Simulation summary

At the r²SCAN level, an O atom (bonded to 1 In and 2 Ga; 3.14 Å from the defect) at interstitial H (charge -1; as a hydroxyl; nearest metals Ga at 2.3 Å, Zn at 2.5 Å, Zn at 2.5 Å, Zn at 2.5 Å and Ga at 2.6 Å) in amorphous oxide with a metal composition of In:Ga:Zn = 4:2:3 (remark: not checked against measurements; a learned potential made the glass; it may ionize in a larger cell; metals trap two of the electrons, and in HSE06 such forms are almost never as stable as charge +1; without the cell's charged background, about 0.2 eV higher per unit of positive charge; with the core hole its sign may differ) shows an initial-state O 1s core-level binding energy shift relative to the O average in the defect-free film of 0.05 eV and an O 1s binding energy shift in the initial-state approximation, relative to the same atom without the defect of -0.05 eV.
At the LAK on r2SCAN geometries level, an O atom (bonded to 1 In and 2 Zn at 1.86 to 2.10 Å) in amorphous In-Zn oxide (In:Zn = 2:1) (defect-free, quenched sample 2) (remark: such values missed their lab check; a learned potential made the glass) shows a C_Q (e²qQ/h) of ¹⁷O of 4.29 MHz.
According to HSE06 on r2SCAN geometries, a Ga atom (bonded to 4 O; 3.95 Å from the defect) at an O vacancy holding one H (charge +1; as H on metal; the missing O was bonded to 2 In, 1 Ga and 1 Zn; nearest metals Ga at 2.0 Å, In at 2.3 Å, Zn at 2.3 Å, In at 2.4 Å and Zn at 3.3 Å) in amorphous InGaZnO4 (remark: such values missed their lab check; a learned potential made the glass) has a ⁷¹Ga quadrupole coupling constant (C_Q) of -19.0 MHz.
At the r2SCAN+rVV10//rev-vdW-DF2 level, the reaction SiH2N(CH3)2* → N(CH3)2* + SiH2* on Ni-terminated δ-Ni2Si(100) (axes b < a < c) (remark: not checked against measurements) shows a reaction energy with each species adsorbed separately of 0.61 eV.
According to PBE0-D3(BJ)/SMD//B3LYP-D4, Si(OSiH3)3–CH3 + F⁻(aq) (Si–C cleavage, low-k OSG cluster model) (plus 3 explicit H2O, etchant conc. 1 M, proceeding associatively) (remark: this method missed its lab check) has a G_rel of the reactant complex (RC) at 25 °C, with the infinitely separated reactants set to zero of 44.2 kJ mol⁻¹, an activation free energy from the separated reactants to the first transition state (Si–F bond formation) at 25 °C of 67.6 kJ mol⁻¹, a Gibbs free energy change for forming the intermediate adduct from the separated reactants at 25 °C of 56.7 kJ mol⁻¹, a Gibbs energy of the second transition state relative to the separated reactants (Si-O forms, Si-C breaks and H transfer, 25 °C) of 195.0 kJ/mol and a Gibbs free energy of the product complex relative to the separated reactants at 25 °C of -43.7 kJ mol⁻¹.
According to r2SCAN (VASP), a substitutional scandium atom occupying the silicon site at the (0001) stacking fault of type I3 (T2) in hexagonal Si (space group No. 194) (in the q = -1 charge state) has a scandium Bader net charge at the nearest site to the fault plane of 1.5 e, a closest scandium–silicon contact at the position nearest the plane of the fault of 2.590 angstrom, a distance of the Sc atom from its nominal position when occupying the site nearest the fault plane of 0.06 angstrom, a Bader charge of Sc far from the fault of 1.5 e, a shortest Sc–Si bond length far from the fault of 2.594 angstrom and an off-site shift Δr(Sc) at a site remote from the fault of 0.08 angstrom.
According to HSE06-D3(BJ)//r2SCAN+rVV10, the reaction O-[C3H9Si]* + HfCl4 → O-HfCl3* + [C3H9Si]Cl at a full inhibitor layer of (dimethylamino)trimethylsilane (bound by SiMe3(NMe2) + H* → SiC3H9* + C2H7N; 2.5 per nm²) on amorphous HfO2 with 6.7 OH per nm² (1.19 nm² cell) (remark: not checked against measurements; one patch of a glass that a learned potential made) has a transition-state energy referenced to the reactants at infinite separation of -0.25 eV, a transition-state energy relative to the adsorbed state of 1.26 eV, a ΔE, separated reactants → adsorbed products of -1.52 eV and an energy of the separated products relative to the separated reactants of -1.14 eV.
At the LAK on r2SCAN geometries level, a Zn atom (neighbours O at 1.92, 1.96 and 1.98 Å; nearest metal Zn at 2.74 Å; 1.99 Å from the defect) with the most spin in its sphere at an O vacancy (charge +1; the missing O was bonded to 4 Zn; nearest metals Zn at 2.0 Å, Zn at 2.1 Å, Zn at 2.2 Å, Zn at 3.2 Å and Zn at 3.3 Å) in amorphous oxide with a metal composition of In:Ga:Zn = 1:1:4 (remark: a learned potential made the glass; this form is never the stable one in HSE06) shows an atomic s spin population ρ_s in the PAW sphere of 0.053 electrons, a p contribution to the atom's net spin in its projector augmented-wave (PAW) sphere of 0.057 electrons and a net spin of d character in the atom's projector augmented-wave sphere of 0.002 electrons.
At the r2SCAN-D4//ωB97X-D3(BJ) level, gaseous Sn(dmamp) (name: (1-dimethylamino-2-methyl-2-propoxo)tin) (remark: not checked against measurements) shows a vertical IE of 5.50 eV, an adiabatic ionisation energy of 5.38 eV, an adiabatic electron affinity (rearranged anion) of 0.56 eV and a vertical photodetachment energy of the anion in its rearranged form of 1.21 eV.
At the LDA level, monoclinic (P21/c) HfO2 with Sc on 3.12% of the cation sites and H on 1.56% of the anion sites (stress-free, one quasi-random Hf31ScO63H cell) (remark: not checked against measurements) shows an average high-frequency dielectric constant ε_∞ of 4.98.
At the rev-vdW-DF2 level, Mn(CO)4(NO)(cr) (crystalline molecular solid, C2/c symmetry, primitive-cell Z = 2) (remark: this method missed its lab check on differences between like compounds; the crystal's bond lengths may be wrong, to judge by measurements) shows a ZPE correction to the sublimation energy of -2.6 kJ mol⁻¹.
At the B2GP-PLYP-D3(BJ)//ωB97X-D3(BJ) level, gaseous SMe (name: methanethiyl radical) (remark: not checked against measurements) shows a vertical IE of 9.19 eV, an EA (vertical) of 1.68 eV and a VDE (anion) of 1.76 eV.
At the LAK on r2SCAN geometries level, an H atom (neighbours Zn at 1.60 Å (which has 3 O), Zn at 1.76 Å (3 O); nearest O at 2.60 and 2.72 Å) at interstitial H (charge -1; as H on metal; nearest metals Zn at 1.6 Å, Zn at 1.8 Å, Zn at 2.8 Å, Zn at 3.2 Å and Ga at 3.3 Å) in amorphous Ga-Zn oxide (Ga:Zn = 1:2) (remark: such values missed their lab check, which had only other elements; a learned potential made the glass; usually not the lowest form at this charge; includes a lasting rearrangement of the glass) shows a ²H quadrupolar coupling constant (C_Q) of 0.059 MHz and an EFG asymmetry parameter η of 0.54.
According to B2GP-PLYP-D3(BJ)//ωB97X-D3(BJ), the gas-phase dissociative ionization e⁻ + ZnCl(dmae) → ZnCl⁺ + dmae + 2 e⁻ (dmae: 2-dimethylaminoethoxo) (remark: not checked against measurements) has a thermochemical threshold E_th(0 K) of 13.30 eV.
According to r²SCAN, an In atom (bonded to 6 O; 2.97 Å from the defect) at interstitial H (charge -1; as H on metal; nearest metals In at 1.9 Å, In at 2.0 Å, Ga at 2.8 Å, In at 3.0 Å and In at 3.1 Å) in amorphous oxide with a metal composition of In:Ga:Zn = 4:1:1 (remark: not checked against measurements; a learned potential made the glass; usually not the lowest form at this charge; without the cell's charged background, about 0.2 eV higher per unit of positive charge; with the core hole its sign may differ) has an initial-state In 1s core-level binding energy shift relative to the In average in the defect-free film of 0.30 eV and an In 1s binding energy shift in the initial-state approximation, relative to the same atom without the defect of -0.06 eV.
At the LAK on r2SCAN geometries level, an O atom (neighbours Ga at 1.97 Å (which has 5 O), Ga at 2.07 Å (4 O), Zn at 2.14 Å (4 O), In at 2.14 Å (4 O); 2.35 Å from the defect) with the most spin in its sphere at an O vacancy (charge +1; the missing O was bonded to 1 In, 1 Ga and 1 Zn; nearest metals Ga at 1.7 Å, Zn at 1.9 Å, In at 2.1 Å, Zn at 3.3 Å and In at 3.4 Å) in amorphous oxide with a metal composition of In:Ga:Zn = 2:1:2 (remark: a learned potential made the glass; this form is never the stable one in HSE06) shows an atomic s spin population ρ_s in the PAW sphere of 0.011 electrons and a p contribution to the atom's net spin in its projector augmented-wave (PAW) sphere of 0.083 electrons.
According to rev-vdW-DF2, the surface reaction RuO(OH)(ads) + H(ads) → RuO(ads) + H2O(ads) on Ru(0001) (remark: this method puts whole depositions too far uphill) has a reaction energy with each species adsorbed separately of 0.81 eV.
According to r2SCAN-D4//ωB97X-D3(BJ), the gas-phase dissociative electron attachment e⁻ + C6F14 → n-C3F7⁻ + n-C3F7 (parent molecule: perfluorohexane) (remark: not checked against measurements) has a thermochemical threshold E_th(0 K) of 1.52 eV.
According to transition-state theory on optB88-vdW//r2SCAN+rVV10, the reaction O-[C4H12NSi]* + HfCl4 → O-HfCl3* + [C4H12NSi]Cl at a full inhibitor layer of bis(dimethylamino)dimethylsilane (bound by SiMe2(NMe2)2 + H* → SiC4H12N* + C2H7N; 3.1 per nm²) on amorphous Ta2O5 with 4.7 OH/nm² (cell footprint 1.27 nm², gas pressure set to 10 Pa) (remark: not checked against measurements; one patch of a glass that a learned potential made; the slab has a lower form; with estimated vibrations) has a log10 of the first-order rate constant for reaction of the adsorbed species, in s⁻¹, at 250 °C of -6.2.
At the ωB97X-D3(BJ) level, gaseous GaCl2(dmp) (name: dichloro(3-dimethylaminopropyl)gallium) shows a zero-point energy E_ZP of 4.725 eV.
At the r²SCAN level, a stack of monoclinic HfO2(010) between W(110) electrodes with 5.6 more O per nm² (interface #1) (remark: one small model of the interface; the same calculation in HSE06 failed its lab check on electron barriers) shows an E_F − E_VBM of the oxide of 3.50 eV.
At the CCSD(T)//PBE0-D3(BJ) level, the gas-phase reaction SnMe3(OSiH3) → SnMe3 + OSiH3 (remark: not checked against measurements) shows a ΔH_diss(298 K) of the bond of 435.3 kJ mol⁻¹.
At the RPBE//rev-vdW-DF2 level, CH3CC* on the Mo/N-terminated β-Mo2N(001) surface (remark: the same calculation in rev-vdW-DF2 missed its lab check) shows a reaction energy of formation from gaseous CH4 and gaseous H2 of 3.46 eV.
According to BEEF-vdW on rev-vdW-DF2 geometries, an ordered monolayer of the thiol C18H38S (R-SH → RS* + H*, R = octadecyl, H* on a surface anion) on bare AlN(10-10) (remark: this kind of calculation missed its lab check) has a packing density with the lowest energy per molecule among 2.59, 3.24 and 4.32 of 3.24 molecules/nm².
At the r2SCAN+rVV10 level, SF6 on unpassivated, bare Ta(110) (molecularly adsorbed at 0.81 per nm²) (remark: at best metastable, as a reacted form is lower in r2SCAN+rVV10) shows a slab deformation energy of 0.00 eV, a distortion energy of the adsorbate, E_dist,ads of 0.00 eV, an interaction term of the adsorption energy, with adsorbate and surface in their deformed geometries of -0.23 eV and a non-local van der Waals contribution to the adsorption energy of -0.20 eV.
According to ωB97M-V//ωB97X-D3(BJ), the gas-phase dissociative ionization e⁻ + Co(CO)(NO)(NCMe) → Co(CO)(NCMe) + NO⁺ + 2 e⁻ (NCMe: acetonitrile) (remark: not checked against measurements; the double hybrid and the other functionals disagree; spin-contaminated) has a thermochemical threshold E_th(0 K) of 10.83 eV.
At the r2SCAN+rVV10 level, single-layer SnTe with the SnS-type structure (at -2% strain along the armchair axis with the other axis held, uniform polarization reversal at fixed lattice, s is the path length over all atoms) (remark: not checked against measurements) shows a polar displacement of the metal atoms along the armchair direction at s = 0.03 Å of 0.13 angstrom, a polar displacement of the metal atoms along the armchair direction at s = 0.08 Å of 0.10 angstrom, a polar displacement of the metal atoms along the armchair direction at s = 0.13 Å of 0.07 angstrom, a polar displacement of the metal atoms along the armchair direction at s = 0.16 Å of 0.04 angstrom and a polar displacement of the metal atoms along the armchair direction at s = 0.2 Å of 0.00 angstrom.
At the rev-vdW-DF2 level, the elementary step *BN → *B + *N on Rh(211) (remark: this method missed its lab check) shows an E_a from the adsorbed reactant of 1.20 eV.
According to r2SCAN + a Boltzmann size-effect model, cubic AgAuZn2 (space group No. 225) (monocrystalline with (001) top facet, current flow in the plane of that facet and normal to [110], zero surface specularity) (remark: not checked against measurements; its bulk resistivity comes from a calculation that missed its lab check) has a resistivity at 295 K for a film thickness of 5 nm of 15.6 uOhm cm, a resistivity at 295 K for a film thickness of 10 nm of 11.3 uOhm cm and a resistivity at 295 K for a film thickness of 20 nm of 8.87 uOhm cm.
According to PBEsol on r2SCAN geometries, interstitially incorporated Al in amorphous LaAlO3 (midgap Fermi level) (remark: not checked against measurements; a learned potential made the glass) has a most stable charge state of 3 e.
According to r²SCAN, the P21/c phase of Hf0.5Zr0.5O2 (Hf16Zr16O64 SQS supercell, one configuration, matched to the polar phase's (001) plane at 0% biaxial strain, own lowest-energy orientation) (remark: not checked against measurements) has a ΔE relative to the polar Pca2_1 film of -48.2 meV per formula unit.
According to rev-vdW-DF2, an ordered monolayer of the phosphonic acid C6H2F5O3P (R-PO(OH)2 → RPO3H* + ½ H2, R = pentafluorophenyl) on bare Cu(111) surface (packing density 2.6 molecules/nm², 1 per supercell) has an average number of bonds formed with the substrate of 2 per molecule and a mean bond length between adsorbate O and surface Cu of 2.01 angstrom.